First-principles data

- FeTiK2O6 [No. 99], Nb_{Ti}, 1/4 substitution: r2SCAN meta-GGA largest single-site spin moment (m_max) 2.127 Bohr magnetons
- CoCrP2 [P21/m], (010) surface, 6.1 Å film: PET-OMat-S (machine-learned potential) surface formation energy 1.66 J/m²
- PdRuO4 [No. 65]: SevenNet-0 (machine-learned potential) average volume per atom 11.1 Å³/atom
- CdSiP2 (cadmium silicon diphosphide) [No. 122], Ge_{Cd}, 1/10 substitution: PET-OMat-S (machine-learned potential) substitution energy 1.45 eV